DFT results

[HSE06] quartz (SiO2) (P3221), complex formed by C at the O position and a vacancy on the O sublattice (CO–VO) (remark: C_O–v_O(-1) has rearranged away from the named sites; C_O–v_O(-2) has rearranged away from the named sites): (-/2-) charge transition level above the VBM = 6.26 eV, (-/2-) charge transition level below the CBM = 1.53 eV
[r²SCAN+rVV10] SnSb0.5Te0.5 (Fm-3m), random solid solution: ΔH_mix = 21.8 meV/atom, regular solution parameter Ω = 0.174 eV per shared site, mass per unit volume = 6.80 g/cm³, departure of the cell volume from Vegard's law (positive if larger) = -1.0 %
[r²SCAN+rVV10] RbAuUSe3 (Cmcm), (130) surface, ending in Au over Rb: γ_surf = 0.47 J m-2
[r²SCAN] LiH2PO3(210) surface (Pna21), LiH3O2 termination above O: displacement of surface oxygen atoms away from the middle of the slab = -0.18 Å, displacement of surface lithium atoms away from the middle of the slab = -0.29 Å
[r²SCAN+rVV10] NbSe2 (P63/mmc): closest Nb–Se contact distance = 2.60 Å
[r²SCAN+rVV10 with HSE06 band edges] ZnAs2O4 (P21/c), vacancy on the Zn sublattice (VZn): PL FWHM (300 K, electron capture, initial charge -1) = 0.62 eV
[r²SCAN+rVV10] Nb2S9(01-1) surface (P-1), 3 S termination above S: directionally averaged tensile surface stress = 0.0 N/m
[r²SCAN] Hf3MoC4 (R-3m): density of states at the Fermi level with spin-orbit coupling = 0.22 per eV per atom
[r²SCAN with HSE06 band edges] BaZnAsF (P4/nmm), K at the Ba position (KBa), in the growth limit that most favours this defect: formation energy E_f of the defect with charge 0 for a Fermi level at the top of the valence band = 0.50 eV, formation energy E_f of the defect with charge -1 for a Fermi level at the top of the valence band = 0.54 eV
[r²SCAN with HSE06 band edges] Rb2Li14Pb3O14 (Immm), vacancy on the Pb sublattice (VPb), crystallographic site 4i, (x, y, z) = (0, 0, 0.23): E_ZPL (electron capture, initial charge +1) = 2.07 eV, E_rel (e⁻ capture at q = +1) = 0.95 eV, average phonon energy for electron capture in charge state +1 = 63 meV, lower bound on the electron–phonon coupling strength (Huang–Rhys S) for electron capture at defect charge +1 = 15.2, classical nonradiative multiphonon (NMP) barrier for electron capture in charge state +1 = 0.33 eV, PL band maximum ħω_max for radiative capture of a CBM electron in charge state +1 = 1.12 eV
[r²SCAN] La3Nb8O24(100) surface (C2/m), O termination above O and Nb2O2 and, on the other side, 2 O termination above Nb2O2: average surface energy = 1.11 J m-2, directionally averaged mean tensile surface stress f = 0.7 N/m
[HSE06] zinc-blende CdTe (F-43m), diffusion of interstitial Ni, q=0 (remark: The lowest form's or the saddle's largest moves, in the smaller cell and then in HSE06, add up to over 0.8 Å, so HSE06's value is less sure): migration barrier for 3D percolation = 0.28 eV
[HSE06] KRe2O4F7 (P2/c): calculated monolayer bandgap Eg = 5.09 eV
[r²SCAN with HSE06 band edges] Nb3Sb2Te5 (I-43m), Sb vacancy, in the growth that favours it most: defect formation energy at mid-gap = 2.07 eV
[r²SCAN+rVV10 with HSE06 band edges] Rb2Sb2Se3S (P1), Se vacancy, site 1a at 0.93 0.46 0.93 (remark: further charges may be stable): E_ZPL (electron capture, initial charge +1) = 1.37 eV, E_rel (e⁻ capture at q = +1) = 0.69 eV, average phonon energy for electron capture in charge state +1 = 16 meV, lower bound on the electron–phonon coupling strength (Huang–Rhys S) for electron capture at defect charge +1 = 44.5, classical nonradiative multiphonon (NMP) barrier for electron capture in charge state +1 = 0.17 eV, PL band maximum ħω_max for radiative capture of a CBM electron in charge state +1 = 0.68 eV
[HSE06] La3AuSiS7(11-20) surface (P63), a half layer of Au2Si2S2 termination above S, from the bulk band edges: ionisation energy = 6.29 eV
[r²SCAN with HSE06 band edges] ordered CaSe0.2S0.8 (C2/m), N at the S position (NS), crystallographic site 4i, (x, y, z) = (0.2, 0, 0.3): E_ZPL (electron capture, initial charge 0) = 2.06 eV, E_rel (e⁻ capture at q = 0) = 0.77 eV, average phonon energy for electron capture in charge state 0 = 27 meV, lower bound on the electron–phonon coupling strength (Huang–Rhys S) for electron capture at defect charge 0 = 28.3, classical nonradiative multiphonon (NMP) barrier for electron capture in charge state 0 = 0.53 eV, PL band maximum ħω_max for radiative capture of a CBM electron in charge state 0 = 1.28 eV
[r²SCAN with HSE06 band edges] Cu2ZnSiS4 (Pmn21), Tm on Cu's site: full width at half maximum of the emission band at 300 K for hole capture at charge 0 = 0.47 eV
[r²SCAN] LaGaO3 (Pm-3m), (221) surface, ending in half a plane of GaO2 over LaO, from the bulk band edges: E_vac − E_CBM = 1.85 eV
[r²SCAN] wurtzite ZnO (P63mc), Mg on Zn's site next to Si on Zn's site: lowest calculated energy vs. the NN pair (charge +2, separation 4.56 Å) = -0.04 eV
[r²SCAN] weberite-type La3TaO7, neutral vacancy on the Ta sublattice (VTa), in the tantalum-rich limit: formation energy E_f = 16.17 eV
[r²SCAN+U] La3Mn2Sb3O14 (R-3m), (11-20) surface, ending in half a plane of La2Sb2 over 2 O: γ_surf = 1.45 J m-2
[r²SCAN] Ba2ZnF6 (Cmce), (311) surface, ending in half a plane of F over 2 F and 2 F: γ_surf = 0.45 J m-2
[r²SCAN+rVV10 with HSE06 band edges] HgCd2SeS2 (Cmc21), vanadium at the Cd position (remark: further charges may be stable): number of unpaired electrons (q = +3) = 0.00, number of unpaired electrons (q = +2) = 1, number of unpaired electrons (q = +1) = 2